Computed values

CuCaO₂ in Cmmm / r2SCAN meta-GGA (remark: has imaginary modes) / frequency of the most unstable phonon mode: -53 cm⁻¹
Au₂SrTe₂ in I4₁/amd / r2SCAN+rVV10 (remark: has imaginary modes) / frequency of the most unstable phonon mode: -19 cm⁻¹ / phonon cut-off frequency ν_max: 209 cm⁻¹ / frequency of the uppermost LO branch as q → 0: 209 cm⁻¹
K2SrBe2F8 in R-3m / r2SCAN meta-GGA (remark: has imaginary modes) / frequency of the most unstable phonon mode: -70 cm⁻¹ / phonon cut-off frequency ν_max: 907 cm⁻¹ / frequency of the uppermost LO branch as q → 0: 907 cm⁻¹
SrLaCuSe2S in Cmcm / r2SCAN+rVV10 (remark: has imaginary modes) / frequency of the most unstable phonon mode: -23 cm⁻¹ / phonon cut-off frequency ν_max: 293 cm⁻¹ / frequency of the uppermost LO branch as q → 0: 293 cm⁻¹
cubic lead titanate / r2SCAN meta-GGA (remark: has imaginary modes) / frequency of the most unstable phonon mode: -171 cm⁻¹ / phonon cut-off frequency ν_max: 806 cm⁻¹ / frequency of the uppermost LO branch as q → 0: 672 cm⁻¹
Sn₂InTlBr₆ in R3 / r2SCAN+rVV10 (remark: has imaginary modes) / frequency of the most unstable phonon mode: -7 cm⁻¹ / phonon cut-off frequency ν_max: 180 cm⁻¹
La3YCu2O8 in P4mm / r2SCAN meta-GGA (remark: has imaginary modes) / frequency of the most unstable phonon mode: -59 cm⁻¹
Sn₂Au₂Ba in P4/nmm / r2SCAN meta-GGA (remark: has imaginary modes) / frequency of the most unstable phonon mode: -16 cm⁻¹ / phonon cut-off frequency ν_max: 151 cm⁻¹
TaBi₂YO₈ in Cmmm / r2SCAN meta-GGA (remark: has imaginary modes) / frequency of the most unstable phonon mode: -476 cm⁻¹
TiF₃ (titanium trifluoride) in C2/c / r2SCAN+U (remark: has imaginary modes) / frequency of the most unstable phonon mode: -86 cm⁻¹ / phonon cut-off frequency ν_max: 696 cm⁻¹ / frequency of the uppermost LO branch as q → 0: 696 cm⁻¹
Ca6Ge2O in Fm-3m / r2SCAN meta-GGA (remark: has imaginary modes) / frequency of the most unstable phonon mode: -71 cm⁻¹ / phonon cut-off frequency ν_max: 382 cm⁻¹ / frequency of the uppermost LO branch as q → 0: 382 cm⁻¹
Sn₄Rh₆B in P6₃/mmc / r2SCAN meta-GGA (remark: has imaginary modes) / frequency of the most unstable phonon mode: -62 cm⁻¹ / phonon cut-off frequency ν_max: 641 cm⁻¹
GeAs₂Se₄ in R3̄m / r2SCAN+rVV10 (remark: has imaginary modes) / frequency of the most unstable phonon mode: -67 cm⁻¹ / phonon cut-off frequency ν_max: 242 cm⁻¹
ZnSr₂O₃ in Immm / r2SCAN meta-GGA (remark: has imaginary modes) / frequency of the most unstable phonon mode: -69 cm⁻¹ / phonon cut-off frequency ν_max: 603 cm⁻¹ / frequency of the uppermost LO branch as q → 0: 593 cm⁻¹
HfSnB₂O₆ in R3̄ / r2SCAN meta-GGA (remark: has imaginary modes) / frequency of the most unstable phonon mode: -68 cm⁻¹ / phonon cut-off frequency ν_max: 1364 cm⁻¹ / frequency of the uppermost LO branch as q → 0: 1364 cm⁻¹
AuBaF₆ in C2/m / r2SCAN meta-GGA (remark: has imaginary modes) / frequency of the most unstable phonon mode: -87 cm⁻¹ / phonon cut-off frequency ν_max: 656 cm⁻¹ / frequency of the uppermost LO branch as q → 0: 656 cm⁻¹